Task: estimate the r²SCAN+rVV10 result for a (100) slab of InOF-1 (C16H8In2O10) (terminated by H (out of In2H) over a half layer of H2O4, 2 O, 2 In (out of In2H) and 2 C, from the bulk band edges).
Answer: valence band maximum below the vacuum level 6.69 eV

Q: What does DFT (r2SCAN) give for a (11-21) slab of DyPdIn (P-62m) (terminated by PdIn over Dy)?
A: The E_vac − E_F is 4.06 eV.